Calculated properties

According to r2SCAN, tetragonal Mg4PbP2Bi2 [P4/mmm] has an average volume per atom of 27.6 Å3/atom.
At the PBEsol+D3(BJ) level, cubic Xe [Im-3m] shows a CBM effective mass of 0.37 m₀.
At the evGW0@r2SCAN level, monoclinic AuCl3 [P21/c] (1.5 GPa) shows a calculated band-gap energy of 3.25 eV.
According to HSE06+D3(BJ), MoF6 [Pnma] (+1.5% uniaxial strain along [001]) has a calculated band-gap energy of 5.78 eV.
At the M08-SO level, orthorhombic ordered CdTe0.75S0.25 [Amm2] shows a calculated minimum vertical band gap of 2.665 eV.
According to PBEsol, monoclinic RuCo6 [C2/m] ((100) plane strained biaxially by -0.5%) has a density of states within about 0.2 eV of the Fermi energy of 1.446 states/eV per atom, a spin polarisation near the Fermi level of -27.46 %, a maximum spin magnetic moment on a single atom of 1.661 μ_B, a strain energy E_s of 0.537 meV per atom and a half-trace of the in-plane stress tensor (compression negative) of -1.708 GPa.
According to MACE-MPA-0 (machine-learned potential), trigonal TiNiB [P-3m1] has an elastic stiffness constant C44 of 75.15 GPa, a Poisson's ratio from the Hill-averaged bulk and shear moduli of 0.303, a longitudinal wave velocity of the polycrystalline aggregate of 7.067 km s⁻¹, a transverse elastic wave velocity in the polycrystal of 3.755 km s⁻¹ and a Debye temperature derived from elastic moduli of 559.5 K.
At the MVS level, orthorhombic Au6Sn2Bi3Sb [Amm2] shows a calculated band-gap energy of 0.00 eV.